DFT results

The band of the Si-O stretch of OH bonded to Si (mixed with the motion of the slab's own bonds; 2 modes per cell) at the reacting site before the step O-HfBr3* + H → O-HfBr2* + HBr (earlier: HfBr4 binds at O-H and loses Br as HBr) on α-cristobalite SiO2(101) with 4.9 single silanols per nm² (1.6 nm² cell) was studied in rev-vdW-DF2, where its mean bond distance of the stretching bonds equals 1.640 Å.